DFT results

When cubic CaCsBr3 is calculated with r²SCAN+rVV10, the Pugh ratio (K/G) is 1.78, the speed of sound (longitudinal) is 3.36 km/s, the sound velocity vT (shear mode) is 1.90 km/s, the Debye sound velocity vD is 2.12 km/s, the Debye temperature is 191 K and the κL,min is 0.36 W m-1 K-1.
We ran r²SCAN+rVV10 on monoclinic IrGaSe3 [No. 11] and found that its Pugh ratio (K/G) is 1.86, its speed of sound (longitudinal) is 3.03 km/s, its sound velocity vT (shear mode) is 1.69 km/s, its Debye sound velocity vD is 1.89 km/s, its Debye temperature is 198 K and its κL,min is 0.44 W m-1 K-1.
When CeRu3Si2 [P6/mmm] is calculated with r2SCAN (remark: metallic, and in good metals electrons carry most of the heat), the Pugh ratio (K/G) is 2.68, the speed of sound (longitudinal) is 5.67 km/s, the sound velocity vT (shear mode) is 2.83 km/s, the Debye sound velocity vD is 3.17 km/s, the Debye temperature is 373 K and the κL,min is 0.98 W m-1 K-1.
When tetragonal Ga7CuBa2 [No. 99] is calculated with r2SCAN (remark: metallic, and in good metals electrons carry most of the heat), the Pugh ratio (K/G) is 1.70, the speed of sound (longitudinal) is 3.99 km/s, the sound velocity vT (shear mode) is 2.29 km/s, the Debye sound velocity vD is 2.54 km/s, the Debye temperature is 271 K and the κL,min is 0.61 W m-1 K-1.